DFT results

DFT (r2SCAN) gives an O atom (bonded to 2 In and 1 Ga; 3.48 Å from the defect) at interstitial H (charge -1; as H on metal; nearest metals In at 1.8 Å, In at 2.0 Å, In at 3.3 Å, Zn at 3.4 Å and Ga at 3.4 Å) in amorphous InGaZnO₄ with a low mass density of 5.53 g cm⁻³ (remark: not checked against measurements; a learned potential made the glass; usually not the lowest form at this charge; without the cell's charged background, about 0.2 eV higher per unit of positive charge; with the core hole its sign may differ) an initial-state O 1s core-level binding energy shift relative to the O average in the defect-free film of -0.27 eV and a defect-induced initial-state shift in the O 1s binding energy of the same atom of -0.01 eV. DFT (r2SCAN) gives an O atom (bonded to 1 In, 1 Ga and 1 Zn; 3.11 Å from the defect) at an O vacancy (charge 0; the missing O was bonded to 2 In and 2 Ga; nearest metals Ga at 1.5 Å, Ga at 1.9 Å, In at 2.4 Å, In at 2.5 Å and Zn at 3.5 Å) in non-crystalline In–Ga–Zn oxide with [In]:[Ga]:[Zn] = 4:2:3 (remark: not checked against measurements; a learned potential made the glass; it may ionize in a larger cell; with the core hole its sign may differ) an initial-state O 1s core-level binding energy shift relative to the O average in the defect-free film of -0.23 eV and a defect-induced initial-state shift in the O 1s binding energy of the same atom of 0.06 eV. DFT (r2SCAN) predicts that an O atom (bonded to 4 Zn; 3.02 Å from the defect) at an O vacancy holding one H (charge -1; as H on metal; the missing O was bonded to 1 In, 1 Ga and 2 Zn; nearest metals Ga at 1.9 Å, Zn at 2.0 Å, Zn at 2.3 Å, In at 2.9 Å and Zn at 3.5 Å) in amorphous In-Ga-Zn oxide (In:Ga:Zn = 1:3:6) (remark: not checked against measurements; a learned potential made the glass; it may ionize in a larger cell; metals trap two of the electrons, and in HSE06 such forms are almost never as stable as charge +1; without the cell's charged background, about 0.2 eV higher per unit of positive charge; with the core hole its sign may differ) has an initial-state O 1s core-level binding energy shift relative to the O average in the defect-free film of 0.11 eV and a defect-induced initial-state shift in the O 1s binding energy of the same atom of 0.14 eV. DFT (r2SCAN) gives an O vacancy (charge +2) in amorphous In-Ga-Zn oxide (In:Ga:Zn = 1:2:1) (remark: not checked against measurements; a learned potential made the glass; without the cell's charged background, about 0.2 eV higher per unit of positive charge; with the core hole its sign may differ; some sites include a lasting rearrangement of the glass) an initial-state ΔEB(O 1s) (mean for the defect's O neighbors within 4 Å, referenced to the same atoms in the defect-free cell, averaged over 16 sites) of 0.15 eV, an initial-state O 1s ⟨EB(with defect) − EB(without defect)⟩ over the same O atoms within 4 Å of the defect (minimum of 16 sites) of -0.02 eV and an initial-state O 1s core-level shift (CLS) in binding energy, averaged over O within a 4 Å radius of the defect versus the same atoms in the pristine host, highest among 16 defect sites of 0.35 eV. DFT (r2SCAN) gives an O atom (bonded to 2 In and 1 Ga; 3.84 Å from the defect) at interstitial H (charge -1; as H on metal; nearest metals Zn at 1.6 Å, In at 1.8 Å, In at 3.0 Å, Ga at 3.2 Å and In at 3.2 Å) in non-crystalline In–Ga–Zn oxide with [In]:[Ga]:[Zn] = 4:1:1 (remark: not checked against measurements; a learned potential made the glass; usually not the lowest form at this charge; without the cell's charged background, about 0.2 eV higher per unit of positive charge; with the core hole its sign may differ) an initial-state O 1s core-level binding energy shift relative to the O average in the defect-free film of 0.10 eV and a defect-induced initial-state shift in the O 1s binding energy of the same atom of 0.08 eV. DFT (r2SCAN) gives an O atom (bonded to 1 Ga and 2 Zn; 3.63 Å from the defect) at an O vacancy holding two H (charge 0; as two H on metals; the missing O was bonded to 1 Ga and 3 Zn; nearest metals Zn at 1.6 Å, Ga at 1.9 Å, Zn at 1.9 Å, Zn at 3.0 Å and Zn at 3.2 Å) in amorphous Ga-Zn-O with Ga:Zn = 1:2 (remark: not checked against measurements; a learned potential made the glass; with the core hole its sign may differ) an initial-state O 1s core-level binding energy shift relative to the O average in the defect-free film of 0.00 eV and a defect-induced initial-state shift in the O 1s binding energy of the same atom of 0.17 eV. DFT (r2SCAN) predicts that an O atom (bonded to 1 In, 1 Ga and 2 Zn; 3.21 Å from the defect) at an O vacancy (charge +2; the missing O was bonded to 2 In and 2 Zn; nearest metals In at 2.0 Å, Zn at 2.4 Å, In at 2.5 Å, Zn at 3.2 Å and Zn at 3.3 Å) in non-crystalline In–Ga–Zn oxide with [In]:[Ga]:[Zn] = 1:1:2 (remark: not checked against measurements; a learned potential made the glass; includes a lasting rearrangement of the glass; without the cell's charged background, about 0.2 eV higher per unit of positive charge; with the core hole its sign may differ) has an initial-state O 1s core-level binding energy shift relative to the O average in the defect-free film of 0.85 eV and a defect-induced initial-state shift in the O 1s binding energy of the same atom of 0.47 eV. DFT (r2SCAN) gives an O atom (bonded to 1 In and 3 Zn; 2.67 Å from the defect) at interstitial H (charge -1; as H on metal; nearest metals Zn at 1.8 Å, In at 1.9 Å, Ga at 2.7 Å, In at 3.2 Å and Ga at 3.2 Å) in non-crystalline In–Ga–Zn oxide with [In]:[Ga]:[Zn] = 1:3:2 (remark: not checked against measurements; a learned potential made the glass; usually not the lowest form at this charge; without the cell's charged background, about 0.2 eV higher per unit of positive charge; with the core hole its sign may differ) an initial-state O 1s core-level binding energy shift relative to the O average in the defect-free film of -0.28 eV and a defect-induced initial-state shift in the O 1s binding energy of the same atom of -0.01 eV. DFT (r2SCAN) gives an O atom (bonded to 2 In and 2 Zn; to 3 In and 2 Zn without the defect; 3.41 Å from the defect) at an O vacancy (charge +2; the missing O was bonded to 4 In; nearest metals In at 2.4 Å, In at 2.4 Å, In at 2.5 Å, In at 2.7 Å and Zn at 3.0 Å) in amorphous In-Zn oxide (In:Zn = 1:2) (remark: not checked against measurements; a learned potential made the glass; the structure isn't a minimum in HSE06; without the cell's charged background, about 0.2 eV higher per unit of positive charge; with the core hole its sign may differ) an initial-state O 1s core-level binding energy shift relative to the O average in the defect-free film of 0.00 eV and a defect-induced initial-state shift in the O 1s binding energy of the same atom of -0.25 eV. DFT (r2SCAN) predicts that an O atom (bonded to 3 Ga; 3.05 Å from the defect) at an O vacancy (charge +2; the missing O was bonded to 3 Ga; nearest metals Ga at 1.9 Å, Ga at 2.1 Å, Ga at 2.3 Å, Ga at 3.0 Å and Ga at 3.1 Å) in Ga₂O₃ in the amorphous state (remark: not checked against measurements; a learned potential made the glass; includes a lasting rearrangement of the glass; without the cell's charged background, about 0.2 eV higher per unit of positive charge; with the core hole its sign may differ) has an initial-state O 1s core-level binding energy shift relative to the O average in the defect-free film of 0.34 eV and a defect-induced initial-state shift in the O 1s binding energy of the same atom of 0.00 eV. DFT (r2SCAN) gives an O atom (bonded to 2 In and 1 Zn; 3.95 Å from the defect) at interstitial H (charge +1; as a hydroxyl; nearest metals In at 2.5 Å, In at 2.7 Å, In at 2.8 Å, Zn at 2.8 Å and In at 2.9 Å) in non-crystalline In–Ga–Zn oxide with [In]:[Ga]:[Zn] = 2:1:2 (remark: not checked against measurements; a learned potential made the glass; includes a lasting rearrangement of the glass; without the cell's charged background, about 0.2 eV higher per unit of positive charge; with the core hole its sign may differ) an initial-state O 1s core-level binding energy shift relative to the O average in the defect-free film of -0.48 eV and a defect-induced initial-state shift in the O 1s binding energy of the same atom of -0.10 eV. DFT (r2SCAN) predicts that an O atom (bonded to 2 In and 2 Zn; 3.69 Å from the defect) at an O vacancy holding one H (charge +1; as H on metal; the missing O was bonded to 4 Zn; nearest metals Zn at 1.7 Å, Zn at 2.0 Å, Zn at 2.4 Å, Zn at 2.6 Å and Zn at 3.4 Å) in amorphous In-Zn-O with In:Zn = 1:3 (remark: not checked against measurements; a learned potential made the glass; includes a lasting rearrangement of the glass; without the cell's charged background, about 0.2 eV higher per unit of positive charge; with the core hole its sign may differ) has an initial-state O 1s core-level binding energy shift relative to the O average in the defect-free film of -0.14 eV and a defect-induced initial-state shift in the O 1s binding energy of the same atom of -0.12 eV.